Calculated properties

InGaZnO4 quenched into the amorphous state at 3 K ps⁻¹, Zn atom (neighbours O at 1.96, 2.01, 2.07, 2.15 and 2.16 Å; nearest metal Ga at 2.71 Å; 2.9 Å from the defect) at interstitial H (charge +1; as a hydroxyl; nearest metals In at 2.6 Å, Zn at 2.6 Å, In at 2.6 Å, Ga at 2.7 Å and Zn at 2.9 Å)
functional: r2SCAN
remark: not checked against measurements; a learned potential made the glass; includes a lasting rearrangement of the glass; without the cell's charged background, about 0.2 eV higher per unit of positive charge; with the core hole its sign may differ
initial-state Zn 1s binding-energy shift (relative to its element's mean in the defect-free film): -0.29 eV
initial-state Zn 1s binding-energy shift (relative to the same atom without the defect): -0.57 eV